Simulation summary

The (10-10) facet of Hf2GaN in P6_3/mmc (8.3-Å-thick slab) was studied in HSE, where its computed energy gap equals 0.0 eV.
Sulfur-site chlorine in Na2HSI in P2_1/m (1 out of 8) was studied in HSE (remark: doubtful: two programs disagree under PBEsol), where its largest on-site spin moment equals 0.622 Bohr magnetons.
P substituting for Si (site 4 of 8) in SnGeSi4 in Pm (1 in 16) was studied in r²SCAN, where its lattice parameter a equals 6.949 Å, its b-axis lattice constant equals 4.007 Å, its length of lattice vector c equals 9.776 Å, its mean distance between the dopant and its 4 nearest neighbours equals 2.483 Å and its per-atom volume change ΔV/V_0 equals -0.379 %.
Gallium-site molybdenum in tetragonal AgGaS2 (1 out of 10) was studied in GGA-PBEsol, where its substitution energy equals 2.2 eV.
Copper-site nickel (site 1 of 4) in PdAu2Cu4Sn5 in P3m1 (1 out of 12) was studied in vdW-DF-cx (remark: doubtful: it includes the strain energy of another functional's geometry), where its substitution energy equals -0.6 eV.
The (0 0 1) facet of Ni2PtF8 in C2/m (4.2-Å-thick slab) was studied in PBEsol+SOC (remark: not the ground state), where its largest on-site spin moment equals 1.609 Bohr magnetons and its maximum absolute site-resolved orbital moment m_orb equals 0.156 Bohr magnetons.
Hf2TaS4Se2 in P-3m1 was studied in r²SCAN+D3(BJ), where its E_f equals -1.6 eV atom⁻¹.
Pt2Ni2GeSi in P4mm was studied in HISS, where its density of states N(E) averaged over approximately E_F ± 0.4 eV equals 0.099 states/eV per atom.
Within r²SCAN+D4+SOC, zinc-site aluminum (site 1 of 2) in MgZn2Te3 in P2_1 (1 out of 8) (remark: doubtful: it includes the strain energy of another functional's geometry) is found to have a substitution energy of 1.5 eV.
Within GGA-PBEsol, the (11-20) facet of SrFeO6I in P312 (5.2-Å-thick slab) (remark: not the ground state; doubtful) is found to have a CBM depth below vacuum of 4.9 eV.
A neutral tantalum vacancy in Ta2Ru3In in P4/mmm (24-site supercell, all Δμ = 0 relative to the elemental phases) was studied in PET-OMAD-S (machine-learned potential), where its formation enthalpy equals 2.1 eV.
Within optB88-vdW, a neutral C vacancy in Zr2AuC in P63/mmc (32-atom cell) is found to have a density of states N(E) averaged over approximately E_F ± 0.4 eV of 0.726 states/eV per atom.
Within HSE12s, the (1 0 0) facet of SrZnIn2Sn in I4mm (9.5-Å-thick slab) (remark: doubtful: it includes the strain energy of another functional's geometry) is found to have a surface energy γ of 0.5 J/m2.
As substituting for N (site 1 of 2) in Ta4CN3 in P-6m2 (1 in 12) was studied in r²SCAN, where its lattice parameter a equals 2.999 Å, its length of lattice vector c equals 11.68 Å, its mean distance between the dopant and its 6 nearest neighbours equals 2.401 Å and its per-atom volume change ΔV/V_0 equals 4.029 %.
TiNi4P2 in P4_2/mnm was studied in GGA-PBEsol, where its density of states N(E) averaged over approximately E_F ± 0.4 eV equals 0.756 states/eV per atom, its modulus of rigidity (Hill average) equals 82.20 GPa, its Young's modulus (Voigt–Reuss–Hill average) equals 218.9 GPa, its c11 equals 305.8 GPa, its c12 equals 157.8 GPa and its c13 equals 179.2 GPa.
Within r²SCAN, the (10-11) facet of MoPd4 in R-3m (7.1-Å-thick slab) (remark: doubtful) is found to have a density of states N(E) averaged over approximately E_F ± 0.2 eV of 1.428 states/eV per atom.